Calculated properties

Crystal & Symmetry & Theory & Calculated Eg [eV] \\
\hline
Y2Zn2Pb & P4/mbm & DFT-PBEsol & 0.00 \\
ordered SnSe1.5Te0.5 & Pm, #6 & HSE06+D3 & 0.48 \\
Co4 Ni2 Pd1 Pt5 & Imm2, #44 & DFT-PBEsol & 0.00 \\
Ba1 P2 Rh1 Ru1 & I-4m2, #119 & HSEsol & 0.00 \\